DFT results

| compound | space group | functional | result |
|---|---|---|---|
| CaLa$_4$Si$_3$O$_{13}$ | P6$_3$, No. 173 | r2SCAN+U ΔSCF, scaled to measurement | predicted lowest Ce³⁺ 4f → 5d excitation energy 3.79 eV |
| Mg4ZnSe5 | R3m | DD-RSH-CAM with spin-orbit coupling | calculated band gap 3.82 eV |